Compound, Space group, Functional, Volumetric mass density [g/cc], Decomposition energy ΔEd (compound minus competing phases) [meV/atom], Atomization energy per atom [eV per atom]
NaLiMnTe₂, "P3m1, No. 156", r2SCAN+rVV10, 4.24, -4, 3.18